First-principles data

Within r2SCAN+U, Co1 O24 P6 Sb3 (space group P1) is found to have an electrons per atom (filled shells, P 3p) of 1.1, a band centre from the valence band top (filled shells, P 3p) of -5.42 eV, an electrons per atom (filled shells, O 2p) of 5.1 and a band centre from the valence band top (filled shells, O 2p) of -3.08 eV. In4 Rh2 Y3 (space group P-6) was studied in r²SCAN, where its electrons per atom (filled shells, In 5p) equals 2.2 and its band centre from the Fermi level (filled shells, In 5p) equals -2.44 eV. Al2 As4 Ba2 Ca1 (space group C2/m) was studied in r2SCAN+rVV10, where its electrons per atom (filled shells, Ba 5p) equals 6.0, its band centre from the valence band top (filled shells, Ba 5p) equals -13.67 eV, its electrons per atom (filled shells, Al 3p) equals 1.9, its electrons per atom (filled shells, As 4s) equals 1.6, its band centre from the valence band top (filled shells, As 4s) equals -10.29 eV and its electrons per atom (filled shells, As 4p) equals 4.4. BiMg2MnO6 (space group Cmcm) was studied in r2SCAN+U, where its electrons per atom (filled shells, O 2p) equals 5.1 and its band centre from the valence band top (filled shells, O 2p) equals -3.12 eV. Ag1 La2 Mn1 Se5 (space group Cmcm) was studied in r²SCAN, where its electrons per atom (filled shells, Ag 4d) equals 9.7, its band centre from the Fermi level (filled shells, Ag 4d) equals -4.18 eV, its electrons per atom (filled shells, La 5d) equals 1.8, its electrons per atom (filled shells, La 4f) equals 0.2, its band centre from the Fermi level (filled shells, La 4f) equals -2.06 eV and its electrons per atom (filled shells, Mn 3d) equals 5.3. Within r2SCAN+rVV10, C10H8I2N2O2Pb (space group C2/c) is found to have an electrons per atom (filled shells, Pb 6p) of 1.3, a band centre from the valence band top (filled shells, Pb 6p) of -3.10 eV, an electrons per atom (filled shells, C 2p) of 2.6, a band centre from the valence band top (filled shells, C 2p) of -5.32 eV, an electrons per atom (filled shells, O 2p) of 4.5 and a band centre from the valence band top (filled shells, O 2p) of -3.35 eV. Within r2SCAN+rVV10, Br2 Ce1 Cl4 Tl2 (space group C2/m) is found to have an electrons per atom (filled shells, Br 4p) of 5.2, a band centre from the valence band top (filled shells, Br 4p) of -1.00 eV, an electrons per atom (filled shells, Cl 3p) of 5.3 and a band centre from the valence band top (filled shells, Cl 3p) of -1.62 eV. Br3 La1 N1 Tb1 (space group C2/m) was studied in r2SCAN+rVV10, where its electrons per atom (filled shells, La 5d) equals 1.5, its band centre from the valence band top (filled shells, La 5d) equals -2.31 eV, its electrons per atom (filled shells, La 4f) equals 0.2, its band centre from the valence band top (filled shells, La 4f) equals -1.30 eV, its electrons per atom (filled shells, Tb 5d) equals 1.6 and its band centre from the valence band top (filled shells, Tb 5d) equals -2.31 eV. Within r²SCAN, In5 Ir3 Sr2 (space group Cmc2_1) is found to have an electrons per atom (filled shells, Ir 5d) of 8.3, a band centre from the Fermi level (filled shells, Ir 5d) of -2.03 eV, an electrons per atom (filled shells, In 5s) of 1.2, a band centre from the Fermi level (filled shells, In 5s) of -5.64 eV, an electrons per atom (filled shells, In 5p) of 2.1 and a band centre from the Fermi level (filled shells, In 5p) of -2.96 eV. C12H9ClN2S (space group P-1) was studied in r2SCAN+rVV10, where its electrons per atom (filled shells, S 3p) equals 3.8, its band centre from the valence band top (filled shells, S 3p) equals -4.15 eV, its electrons per atom (filled shells, Cl 3p) equals 5.1 and its band centre from the valence band top (filled shells, Cl 3p) equals -3.85 eV. Within r²SCAN, Zr6Zn23B (space group Fm-3m) is found to have an electrons per atom (filled shells, Zr 4d) of 3.6, a band centre from the Fermi level (filled shells, Zr 4d) of -2.19 eV, an electrons per atom (filled shells, Zn 3d) of 10, a band centre from the Fermi level (filled shells, Zn 3d) of -7.91 eV, an electrons per atom (filled shells, B 2p) of 2.6 and a band centre from the Fermi level (filled shells, B 2p) of -2.41 eV. K3 Nb2 O9 Pu1 (space group P-3m1) was studied in r2SCAN+U, where its electrons per atom (filled shells, Nb 4d) equals 2.5, its band centre from the valence band top (filled shells, Nb 4d) equals -3.65 eV, its electrons per atom (filled shells, O 2p) equals 4.9 and its band centre from the valence band top (filled shells, O 2p) equals -2.20 eV. As1 At1 Au1 (space group P-1) was studied in r2SCAN+rVV10, where its electrons per atom (filled shells, Au 5d) equals 9.5, its band centre from the valence band top (filled shells, Au 5d) equals -4.52 eV, its electrons per atom (filled shells, As 4s) equals 1.8, its band centre from the valence band top (filled shells, As 4s) equals -10.75 eV, its electrons per atom (filled shells, As 4p) equals 3.3 and its band centre from the valence band top (filled shells, As 4p) equals -3.60 eV. Mo1 Nb1 Pd1 Ti1 (space group P4mm) was studied in r²SCAN, where its electrons per atom (filled shells, Pd 4d) equals 9.2 and its band centre from the Fermi level (filled shells, Pd 4d) equals -3.98 eV. K2 La2 Pa1 S6 (space group C2/m) was studied in r2SCAN+rVV10, where its electrons per atom (filled shells, Pa 5f) equals 1.8, its band centre from the valence band top (filled shells, Pa 5f) equals -1.29 eV, its electrons per atom (filled shells, S 3p) equals 4.7 and its band centre from the valence band top (filled shells, S 3p) equals -3.34 eV. Within r²SCAN, Ac2 S5 Sn1 (space group Pbam) is found to have an electrons per atom (filled shells, S 3p) of 4.6 and a band centre from the valence band top (filled shells, S 3p) of -2.51 eV. Within r²SCAN, YMnInS3 (space group Pnma) is found to have an electrons per atom (filled shells, S 3p) of 4.8 and a band centre from the valence band top (filled shells, S 3p) of -3.10 eV. Au2 Ca5 Sb1 (space group I4/mcm) was studied in r²SCAN, where its electrons per atom (filled shells, Au 5d) equals 9.8, its band centre from the Fermi level (filled shells, Au 5d) equals -4.98 eV, its electrons per atom (filled shells, Sb 5s) equals 1.8, its band centre from the Fermi level (filled shells, Sb 5s) equals -9.56 eV, its electrons per atom (filled shells, Sb 5p) equals 4.9 and its band centre from the Fermi level (filled shells, Sb 5p) equals -2.74 eV. Within r²SCAN, Ca3Rh7Ga2 (space group R-3m) is found to have an electrons per atom (filled shells, Rh 4d) of 8.5, a band centre from the Fermi level (filled shells, Rh 4d) of -2.29 eV, an electrons per atom (filled shells, Ga 4s) of 1.2, a band centre from the Fermi level (filled shells, Ga 4s) of -6.93 eV, an electrons per atom (filled shells, Ga 4p) of 2.1 and a band centre from the Fermi level (filled shells, Ga 4p) of -3.45 eV. Within r²SCAN, La3 Ni7 Si4 (space group C2/m) is found to have an electrons per atom (filled shells, La 5d) of 2.3, a band centre from the Fermi level (filled shells, La 5d) of -2.73 eV, an electrons per atom (filled shells, La 4f) of 0.2, a band centre from the Fermi level (filled shells, La 4f) of -1.81 eV, an electrons per atom (filled shells, Ni 3d) of 8.9 and a band centre from the Fermi level (filled shells, Ni 3d) of -2.07 eV. Co1 Ru3 Si4 Y2 (space group P-4m2) was studied in r²SCAN, where its electrons per atom (filled shells, Y 4d) equals 2.0, its band centre from the Fermi level (filled shells, Y 4d) equals -2.79 eV, its electrons per atom (filled shells, Co 3d) equals 8.0, its band centre from the Fermi level (filled shells, Co 3d) equals -1.76 eV, its electrons per atom (filled shells, Ru 4d) equals 7.6 and its band centre from the Fermi level (filled shells, Ru 4d) equals -2.63 eV. Cu1 La2 Sn1 (space group P2_1/m) was studied in r²SCAN, where its electrons per atom (filled shells, Sn 5s) equals 1.4, its band centre from the Fermi level (filled shells, Sn 5s) equals -7.28 eV, its electrons per atom (filled shells, Sn 5p) equals 3.1 and its band centre from the Fermi level (filled shells, Sn 5p) equals -1.82 eV. Within r²SCAN, Ru3 Y1 Zr2 (space group P4/mmm) is found to have an electrons per atom (filled shells, Y 4d) of 2.1, a band centre from the Fermi level (filled shells, Y 4d) of -2.08 eV, an electrons per atom (filled shells, Zr 4d) of 2.9, a band centre from the Fermi level (filled shells, Zr 4d) of -2.56 eV, an electrons per atom (filled shells, Ru 4d) of 7.4 and a band centre from the Fermi level (filled shells, Ru 4d) of -2.16 eV. Within r2SCAN+rVV10, C12H12N4O8P2Zn2 (space group P2_1/c) is found to have an electrons per atom (filled shells, O 2p) of 5.1, a band centre from the valence band top (filled shells, O 2p) of -3.03 eV, an electrons per atom (filled shells, N 2p) of 3.5, a band centre from the valence band top (filled shells, N 2p) of -5.27 eV, an electrons per atom (filled shells, H 1s) of 0.6 and a band centre from the valence band top (filled shells, H 1s) of -6.44 eV.